Q: What does r2SCAN+D3(BJ) give for TeAsI [P21/m, No. 11]?
A: The compression modulus is 20 GPa.

Q: What does DFT (r2SCAN) give for Ba6Tc2N6O [R-3]?
A: The compression modulus is 53 GPa.

Q: What does DFT-PBEsol give for the V-Cu compound VCu2 [Immm, No. 71]?
A: The compression modulus is 187 GPa.

Task: estimate the EAM (force field) result for the Co-Cu compound Co3Cu5 [Pmm2, No. 25].
Answer: compression modulus 137 GPa

Q: What does DFT (r2SCAN) give for TaWNiAl [F-43m]?
A: The compression modulus is 201 GPa.

Task: estimate the DFT-PBEsol result for ordered Mg0.2Hg0.8S0.2Te0.8 [I-4m2, No. 119].
Answer: compression modulus 43 GPa

Q: What does PET-OMat-S (machine-learned potential) give for Nb2RuTi3 [P63/mmc]?
A: The compression modulus is 159 GPa.

Task: estimate the PET-MAD-S 1.6 (machine-learned potential) result for Ti15Cd6Bi2As (titanium cadmium bismuth arsenide) [Fmmm, No. 69].
Answer: compression modulus 100 GPa

Task: estimate the DFT-PBEsol result for SrSn2Se3 (strontium tin selenide) [Immm, No. 71].
Answer: compression modulus 52 GPa

Q: What does PET-OMAD-S (machine-learned potential) give for ZnInPTe [R3m, No. 160]?
A: The compression modulus is 56 GPa.

When ZnS (phase not stated) is measured, the bulk modulus is 77.1 GPa.
Q: What does DFT (r2SCAN) give for 9R-ZnS?
A: The compression modulus is 78 GPa.

Q: What does PET-MAD-S 1.6 (machine-learned potential) give for Ag2AlGaSSe3 [P1]?
A: The compression modulus is 47 GPa.